Simulation summary

RhTe2 (rhodium ditelluride) [C2/m, no. 12]; DFT-r2SCAN; permittivity at 633 nm (ε1): 12; permittivity at 633 nm (ε2): 25
La4Co3Al16 [P4/mmm, no. 123]; DFT-r2SCAN; permittivity at 633 nm (ε1): 7.5; permittivity at 633 nm (ε2): 26
Sn7Te10 [R-3m, no. 166]; r2SCAN+rVV10; permittivity at 633 nm (ε1): 6.4; permittivity at 633 nm (ε2): 15
ScCu4Sn [F-43m]; DFT-r2SCAN; permittivity at 633 nm (ε1): -21; permittivity at 633 nm (ε2): 31
Ni8GaAs2 [Immm, no. 71]; DFT-r2SCAN; permittivity at 633 nm (ε1): -7.2; permittivity at 633 nm (ε2): 17
ordered Ba0.5Sr0.5Sn3 [P-6m2, no. 187]; DFT-r2SCAN; permittivity at 633 nm (ε1): -0.20; permittivity at 633 nm (ε2): 24
SrLaZnGa [F-43m, no. 216]; DFT-r2SCAN; permittivity at 633 nm (ε1): -6.1; permittivity at 633 nm (ε2): 28
Mn2FeCuN [P4/mmm, no. 123]; DFT-r2SCAN; permittivity at 633 nm (ε1): 3.3; permittivity at 633 nm (ε2): 16